DFT results

(11-1) SbB3O6 surface (space group C2, No. 5) by r²SCAN+rVV10 → surface energy 0.9 J/m²
(101) TaWO4 surface (space group I41md, No. 109) by DFT-r2SCAN → surface energy 1.4 J/m²
(01-12) Fr4MnCl6 surface (space group R-3c, No. 167), spin-restricted by r²SCAN+U+rVV10 → surface energy 0.3 J/m²
(10-1) BaV3O8 surface (space group P21/m, No. 11) by DFT-r2SCAN → surface energy 0.5 J/m²
magnesium metaborate (MgB2O4) (space group P21/c, No. 14), (012) surface plane by DFT-r2SCAN → surface energy 1.2 J/m²
(10-12) ordered NiSe0.25S0.75 surface (space group P-6m2, No. 187) by DFT-r2SCAN (remark: may be polar) → surface energy 0.8 J/m²
YZrMn2C2 (space group P-4m2), (102) surface by r²SCAN+rVV10 → surface energy 1.8 J/m²
(11-1) BiInS2 surface (space group P21/m, No. 11) by r²SCAN+rVV10 → surface energy 0.3 J/m²
(11-2) BiFeMoSbO7 surface (space group Cc, No. 9) by r²SCAN+rVV10 → surface energy 0.7 J/m²
(111) MgPt7 surface (space group Fm-3m, No. 225) by DFT-r2SCAN → surface energy 1.6 J/m²
(22-1) Hf8C2N3 surface (space group C2/m, No. 12) by DFT-r2SCAN → surface energy 2.3 J/m²
(10-13) hexagonal MnPtGa surface (space group P63/mmc, No. 194) by DFT-r2SCAN → surface energy 1.3 J/m²
gallium selenide (GaSe) (space group P-6m2, No. 187), (10-13) surface plane by r²SCAN+rVV10 (remark: may be polar) → surface energy 0.8 J/m²
La2MoO6 (space group I-42m), (103) surface by DFT-r2SCAN → surface energy 0.6 J/m²
(201) Y2BeAl2O7 surface (space group P-421m, No. 113) by DFT-r2SCAN → surface energy 1.2 J/m²
(11-1) Zn2ScNbN4 surface (space group Pm, No. 6) by DFT-r2SCAN → surface energy 1.3 J/m²
(11-23) HfTi4Mn2 surface (space group R-3m, No. 166) by DFT-r2SCAN → surface energy 2.0 J/m²
(100) NbFe2 surface (space group Fd-3m, No. 227) by r²SCAN+rVV10 → surface energy 3.1 J/m²
(210) BaHgSnTe4 surface (space group Fdd2, No. 43) by r²SCAN+rVV10 (remark: perhaps lowered by a distortion) → surface energy 0.5 J/m²
(210) ordered Ge0.5Si0.5H surface (space group P213, No. 198) by DFT-r2SCAN → surface energy 0.5 J/m²
(103) Cs8MoAs14S4 surface (space group C2, No. 5) by r²SCAN+rVV10 → surface energy 0.2 J/m²
(11-2) CaBe5P4 surface (space group P2/m, No. 10) by DFT-r2SCAN → surface energy 0.5 J/m²
(0001) Ti2Fe2GaC3 surface (space group P63/mmc, No. 194), spin-restricted by DFT-PBEsol → surface energy 2.2 J/m²
(2-1-16) InVF6 surface (space group R-3, No. 148) by DFT-r2SCAN → surface energy 0.8 J/m²
lithium gallate (LiGaO2) (space group I-42d, No. 122), (111) surface plane by r²SCAN+rVV10 → surface energy 1.7 J/m²
(11-2) Zr4V3CrAs4 surface (space group Pm, No. 6) by DFT-PBEsol → surface energy 2.0 J/m²
(100) GaGe14Bi surface (space group F-43m, No. 216) by DFT-r2SCAN → surface energy 0.9 J/m²
Co2Pd3CuZn6 (space group P-3m1), (0001) surface by DFT-PBEsol → surface energy 1.5 J/m²
(10-11) Co6PdPt surface (space group P-6m2, No. 187) by DFT-r2SCAN → surface energy 2.3 J/m²
(10-1) BaIn2BiSb surface (space group P2/m, No. 10) by r²SCAN+rVV10 → surface energy 0.4 J/m²
(110) CrTiMoO6 surface (space group P42nm, No. 102) by DFT-r2SCAN → surface energy 0.8 J/m²
CuAsTe (space group Pnma), (010) surface by DFT-r2SCAN → surface energy 0.4 J/m²